According to r²SCAN+U+rVV10, Zn₂CoF₆ in P4₂/mnm, #136 has a volume of 11.5 A^3/atom. According to r²SCAN+rVV10, Th₂PTe in R-3m, #166 has a formation energy from the elements of -1.54 eV atom⁻¹. According to r²SCAN, Ni5Ga6 in Immm has a volume of 12.6 A^3/atom. According to r²SCAN+rVV10, TaBF₈ in P2₁, #4 has a calculated E_g of 5.91 eV.